compound & space group & functional & result \\
\hline
Ba3F8 & #8 & r2SCAN shifted to the HSE06 gap & refractive index at 589 nm at 40° to the c axis 1.53; refractive index n_b at 589 nm 1.68; principal refractive index at 589 nm (36° from a) 1.73 \\
C9H14O5 & P21 & r2SCAN+rVV10 shifted to the HSE06 gap & refractive index n_b at 589 nm 1.56; refractive index at 589 nm normal to the ab plane 1.56; n_a(589 nm) 1.59 \\
Al4GeS7 & #31 & r2SCAN shifted to the HSE06 gap & n_a(589 nm) 2.29; refractive index n_b at 589 nm 2.28; RI at 589 nm (along c) 2.24 \\
Co2Mg3O7 & #36 & r2SCAN+U shifted to the HSE06 gap & n_a(589 nm) 3.37; refractive index n_b at 589 nm 3.71; RI at 589 nm (along c) 3.74 \\
RbFrSb3 & #69 & r2SCAN+rVV10 shifted to the HSE06 gap & n_a(589 nm) 3.46; refractive index n_b at 589 nm 2.30; RI at 589 nm (along c) 2.73 \\
C5H12MnN2O9 & #2 & r2SCAN+U+rVV10 shifted to the HSE06 gap & principal refractive index at 589 nm (27° from b) 1.46; principal refractive index at 589 nm (25° from a) 1.72; refractive index at 589 nm at 19° to the c axis 1.74 \\
ScAlV2O6 & P1 & r2SCAN+U shifted to the HSE06 gap & principal refractive index at 589 nm (57° from b) 2.17; principal refractive index at 589 nm (5° from a) 2.24; refractive index at 589 nm at 46° to the c axis 2.30 \\
Zn2CdK2Te4 & #12 & r2SCAN+rVV10 shifted to the HSE06 gap & refractive index at 589 nm at 34° to the c axis 2.72; principal refractive index at 589 nm (14° from a) 2.84; refractive index n_b at 589 nm 2.86 \\
Ba3TeO6 & #148 & r2SCAN shifted to the HSE06 gap & n(E ⊥ c) at 589 nm 1.92; RI at 589 nm (along c) 1.89 \\
ZrY2CaO6 & #146 & r2SCAN shifted to the HSE06 gap & n(E ⊥ c) at 589 nm 1.96; RI at 589 nm (along c) 1.92 \\
ZrAgLiSe3 & #11 & r2SCAN shifted to the HSE06 gap & refractive index at 589 nm at 33° to the c axis 3.11; principal refractive index at 589 nm (45° from a) 3.35; refractive index n_b at 589 nm 3.94 \\
CrAgS2 & #194 & r2SCAN shifted to the HSE06 gap & n(E ⊥ c) at 589 nm 3.13; RI at 589 nm (along c) 3.18 \\